- AlSb (space group F-43m), interstitial Co: r2SCAN+rVV10 (remark: this charge state isn't settled) distance from the Co atom to its nearest neighbour, Al (charge 0) 2.59 Å, distance from the Co atom to its nearest neighbour, Al (charge -2) 2.31 Å